DFT results

Crystal	Case	Functional	Remark	Result
α-cristobalite SiO2(101) with 4.9 Si-H per nm²	etch step (*O)3SiH + HF(g) + NH3(g) → (*O)3SiF + H2(g) + NH3(g) (HF replacing H, with NH3 as the proton's relay), 1.63 nm² cell	HSE06-D3(BJ)//r2SCAN+rVV10	the saddle covers only a later part of the step	calculated electronic band gap of the thin slab in the transition structure, with surface states included 6.09 eV
hydrogen-passivated Si(100)-2×1 surface with one hydrogen atom on each dimer atom	etch step F2(g) → F (on a further Si) + F (on a further Si), with the surface's Si-Si parted (the first reaction of F2 near the C-Si dimer bond of (*Si)2(*SiH)CH; C in place of the reacting Si atom), cell area 1.18 nm²	HSE06-D3(BJ)//r2SCAN+rVV10	its k-points omit Γ, so the gap may be too wide	calculated thin-slab energy gap before the reaction step, taking surface states into account 2.08 eV; vacuum-aligned HOMO level of the starting slab -5.43 eV; E_LUMO − E_vac of the slab before reaction -3.35 eV; calculated electronic band gap of the product-adsorbed thin slab, with surface states included 2.11 eV